The recoil ejection of OH from the surface of hydroxylated monoclinic-ZrO2(001) slab with 7.5 nm⁻² bridging OH (kick along the outward normal to the group OH as a whole, which has 2 O-Zr bonds to the surface and whose O lies 0.48 Å below the highest atom, 1.07 nm² cell at 0 K) was studied in RPBE on r2SCAN geometries (remark: not checked against measurements), where its frozen-fragment dissociation energy for loss of neutral OH equals 5.20 eV.
Within HSE06 on r2SCAN geometries, the recoil ejection of HfCl2 from the surface of rearranged form of bare monoclinic HfO2(001), then modified (O replaced by 2 Cl: 2.8 per nm²) (kick along the outward normal to the group HfCl2 as a whole with ligands that it shared with its neighbours, which has 3 Hf-O and 2 Cl-Hf bonds to the surface and whose Hf lies 2.27 Å below the highest atom, 1.06 nm² cell at 0 K) (remark: not checked against measurements) is found to have a frozen-fragment dissociation energy for loss of neutral HfCl2 of 14.70 eV.
The recoil ejection of Mo from the surface of clean Mo(100) surface after addition of 1.3 N/nm² (kick along the outward normal to the Mo atom, which has 9 Mo-Mo and 1 Mo-N bonds to the surface and lies 0.60 Å below the highest atom, 0.79 nm² cell at 0 K) was studied in RPBE on r2SCAN geometries (remark: the same calculation in r2SCAN missed its lab check on differences between elements' cohesive energies), where its rigid dissociation energy for loss of neutral Mo (no atoms relaxed) equals 6.30 eV.
Within r²SCAN, the recoil ejection of F from the surface of Si(111), with one H on each top Si atom, then modified (added HF: 5.2 per nm²) (kick along the outward normal to the F atom, which has 1 F-Si bond to the surface and is outermost, 1.15 nm² cell at 0 K) (remark: this method missed its lab check on differences between elements' cohesive energies) is found to have a rigid dissociation energy for loss of neutral F (no atoms relaxed) of 6.77 eV.
Within r2SCAN+rVV10 on r2SCAN geometries, the recoil ejection of SiHCl2 from the surface of Si0.5Ge0.5(100)-(2×1), with one H on each dimer atom, then modified (added HCl: 4.9 per nm²) (kick along the outward normal to the group SiHCl2 as a whole, which has 1 Si-Ge bond to the surface and whose Si lies 2.42 Å below the highest atom, 1.22 nm² cell at 0 K) (remark: not checked against measurements) is found to have a frozen-fragment dissociation energy for loss of neutral SiHCl2 of 2.83 eV.
The recoil ejection of F from the surface of fluorinated wurtzite ZnO(0001), with 5.6 bridging F per nm² (kick along the outward normal to the F atom, which has 3 F-Zn bonds to the surface and lies 0.01 Å below the highest atom, 1.08 nm² cell at 0 K) was studied in PBEsol on r2SCAN geometries (remark: not checked against measurements; not converged with the k-mesh), where its rigid dissociation energy for loss of neutral F (no atoms relaxed) equals 5.30 eV.
Within PBEsol on r2SCAN geometries, the recoil ejection of AlH from the surface of clean Al(111) surface after addition of 7.3 H/nm² (kick along the outward normal to the group AlH as a whole, which has 2 Al-Al and 3 Al-H bonds to the surface and whose Al lies 1.58 Å below the highest atom, 0.83 nm² cell at 0 K) (remark: the same calculation in r2SCAN missed its lab check on differences between elements' cohesive energies) is found to have a frozen-fragment dissociation energy for loss of neutral AlH of 4.58 eV.
Within PBEsol on r2SCAN geometries, the recoil ejection of Ru from the surface of clean Ru(0001) surface after addition of 7.9 O/nm² (kick along the outward normal to the Ru atom, which has 9 Ru-Ru and 2 Ru-O bonds to the surface and lies 1.16 Å below the highest atom, 0.76 nm² cell at 0 K) (remark: the same calculation in r2SCAN missed its lab check on differences between elements' cohesive energies) is found to have a rigid dissociation energy for loss of neutral Ru (no atoms relaxed) of 10.60 eV.
Within r2SCAN+rVV10 on r2SCAN geometries, the recoil ejection of H from the surface of clean Cu(111) surface after addition of 1.5 H/nm² (kick along the outward normal to the H atom, which has 3 H-Cu bonds to the surface and is outermost, 0.66 nm² cell at 0 K) (remark: the same calculation in r2SCAN missed its lab check on differences between elements' cohesive energies) is found to have a rigid dissociation energy for loss of neutral H (no atoms relaxed) of 2.68 eV.
Within RPBE on r2SCAN geometries, the recoil ejection of F from the surface of initially bare Ge(100), with buckled dimers (p(2×2)), then modified (added F: 3.1 per nm²) (kick along the outward normal to the F atom, which has 1 F-Ge bond to the surface and is outermost, 1.28 nm² cell at 0 K) (remark: the same calculation in r2SCAN missed its lab check on differences between elements' cohesive energies) is found to have a rigid dissociation energy for loss of neutral F (no atoms relaxed) of 4.55 eV.
Within RPBE on r2SCAN geometries, the recoil ejection of O from the surface of W(110)-(2×1)-O, 0.5 ML O in threefold hollow sites (kick 50° from the outward normal at a random open azimuth to the O atom, which has 3 O-W bonds to the surface and is outermost, 1.13 nm² cell at 0 K) (remark: the same calculation in r2SCAN missed its lab check on differences between elements' cohesive energies) is found to have a rigid dissociation energy for loss of neutral O (no atoms relaxed) of 6.83 eV.
Within r²SCAN, the recoil ejection of Cl from the surface of chlorinated rutile TiO2(110), with 2.6 terminal Cl and 2.6 bridging Cl per nm² (kick along the outward normal to the Cl atom, which has 1 Cl-Ti bond to the surface and is outermost, 1.15 nm² cell at 0 K) (remark: not checked against measurements) is found to have a rigid dissociation energy for loss of neutral Cl (no atoms relaxed) of 4.14 eV.
The recoil ejection of ZnCl from the surface of bare amorphous InGaZnO4 plus 7.7 HCl/nm² (kick along the outward normal to the group ZnCl as a whole with ligands that it shared with its neighbours, which has 1 Zn-O, 2 Zn-Cl and 1 Cl-Zn bonds to the surface and whose Zn lies 0.91 Å below the highest atom, 1.16 nm² cell at 0 K) was studied in HSE06 on r2SCAN geometries (remark: not checked against measurements; a learned potential made the glass), where its frozen-fragment dissociation energy for loss of neutral ZnCl equals 7.17 eV.
Within RPBE on r2SCAN geometries, the recoil ejection of Si from the surface of rearranged form of bare β-Si3N4(0001) (kick along the outward normal to the Si atom, which has 4 Si-N bonds to the surface and lies 0.61 Å below the highest atom, 1.50 nm² cell at 0 K) (remark: not checked against measurements) is found to have a rigid dissociation energy for loss of neutral Si (no atoms relaxed) of 13.43 eV.
Within r2SCAN+rVV10 on r2SCAN geometries, the recoil ejection of Mg from the surface of hydroxylated MgO(111), with 13.1 bridging OH per nm² (kick along the outward normal to the Mg atom, which has 6 Mg-O bonds to the surface and lies 2.02 Å below the highest atom, 0.91 nm² cell at 0 K) (remark: not checked against measurements) is found to have a rigid dissociation energy for loss of neutral Mg (no atoms relaxed) of 12.32 eV.
The recoil ejection of Cl from the surface of α-quartz SiO2(0001), initially bare and closed by siloxane bridges, with 0.7 HCl per nm² added (kick along the outward normal to the Cl atom, which has 1 Cl-Si bond to the surface and is outermost, 1.44 nm² cell at 0 K) was studied in r2SCAN+rVV10 on r2SCAN geometries (remark: not checked against measurements), where its rigid dissociation energy for loss of neutral Cl (no atoms relaxed) equals 5.09 eV.